Calculated properties

[HSE06 ΔSCF on r²SCAN geometries] rocksalt magnesium oxide, complex of an Al atom occupying a Mg lattice site and a H interstitial, charge 0, atom: Mg with 1 H at 1.72 Å and 6 O at 2.04 to 2.60 Å, 1.7 Å from the defect (remark: such values missed their lab check, which had only other elements; the frozen core may make Mg's shifts 10 to 20% too large): Mg 2p core-level shift relative to the perfect crystal = -0.16 eV